Calculated properties

ordered HgS0.25Se0.75 [Pm]
functional: PET-MAD-S 1.6 (machine-learned potential)
ΔHf: -0.25 eV per atom

InCd2KSe4 [I-42m]
functional: HSE06 hybrid DFT
remark: doubtful: it relaxed to a cell whose proportions differ from the given one's by over 8%
ΔHf: -0.83 eV per atom

SnLiKS2 [C2/m]
functional: r2SCAN meta-GGA
ΔHf: -1.11 eV per atom

ordered Hg0.25Zn0.75Te [Pmm2]
functional: DFT (PBEsol)
ΔHf: -0.33 eV per atom

GaRh7 [Fm-3m]
functional: MS-B86bl
remark: doubtful: it includes the strain energy of another functional's geometry
ΔHf: -0.18 eV per atom

Sb2Te [P4/nmm]
functional: r²SCAN+D3(BJ)
ΔHf: 0.19 eV per atom

ZnIr2Y2 [Immm]
functional: DFT (PBEsol)
ΔHf: -0.74 eV per atom

Zr4Sc [I4/m]
functional: rev-vdW-DF2
remark: doubtful: it includes the strain energy of another functional's geometry
ΔHf: 0.03 eV per atom

In2Al3ZnCa3 [P-62m]
functional: DFT (PBEsol)
ΔHf: -0.33 eV per atom

ordered Mg0.25Cd0.75Se0.25Te0.75 [Pmm2]
functional: vdW-DF-cx
remark: doubtful: it includes the strain energy of another functional's geometry
ΔHf: -0.53 eV per atom

MgSiN2 [R3m]
functional: PET-OMat-S (machine-learned potential)
ΔHf: -0.88 eV per atom

ordered Mg0.25Zn0.5Hg0.25Te [Pm]
functional: r2SCAN meta-GGA
ΔHf: -0.57 eV per atom

SnGaPd [F-43m]
functional: HSE06 hybrid DFT
ΔHf: -0.50 eV per atom

Al2RhRu2Ti [Cmmm]
functional: r²SCAN+SOC
ΔHf: -0.93 eV per atom

B3As2Sb [P3m1]
functional: SCAN+rVV10
ΔHf: 0.13 eV per atom

InNiRuSc [F-43m]
functional: DFT-LDA
ΔHf: -0.40 eV per atom

ordered Cd0.75Zn0.25S0.75Se0.25 [P3m1]
functional: r2SCAN meta-GGA
ΔHf: -0.81 eV per atom

Al4ScSb3P2 [P1]
functional: DFT-LDA
remark: doubtful: it includes the strain energy of another functional's geometry
ΔHf: -0.33 eV per atom

ordered Ag2Si0.5Ge0.5Se2.5S0.5 [Cm]
functional: r2SCAN meta-GGA
ΔHf: -0.26 eV per atom

ordered Mg0.25Cd0.25Zn0.5Se [Amm2]
functional: r²SCAN+D3(BJ)
ΔHf: -0.95 eV per atom

RuZr3 [Immm]
functional: HSE06 hybrid DFT
ΔHf: -0.38 eV per atom

SiPtO4 [I41md]
functional: SevenNet-l3i5 (machine-learned potential)
ΔHf: -1.46 eV per atom

SnTi2N [R3m]
functional: LDA+SOC
remark: doubtful: it includes the strain energy of another functional's geometry
ΔHf: -1.32 eV per atom

half-Heusler SnAuMg
functional: HSE06 hybrid DFT
ΔHf: -0.45 eV per atom

Ga2Cu4Y [I4/mmm]
functional: TM
remark: doubtful: it includes the strain energy of another functional's geometry
ΔHf: -0.30 eV per atom

AlB2P3 [P3m1]
functional: HSE06 hybrid DFT
ΔHf: -0.30 eV per atom

K2SrCd2S4 [C2/m]
functional: BEEF-vdW
remark: doubtful: it includes the strain energy of another functional's geometry
ΔHf: -1.22 eV per atom

MgScPdCu [F-43m]
functional: BEEF-vdW
ΔHf: -0.51 eV per atom

Cs3SO4H [P-43m]
functional: PBEsol+D3
ΔHf: -1.70 eV per atom

ordered Sc2Se1.5S0.5Te [C2]
functional: vdW-DF3-opt1
ΔHf: -1.66 eV per atom

HgSr2P2 [I4/mmm]
functional: BLYP
ΔHf: -1.01 eV per atom

Pd2BaP4 [I4/mmm]
functional: DFT (PBEsol)
ΔHf: -0.74 eV per atom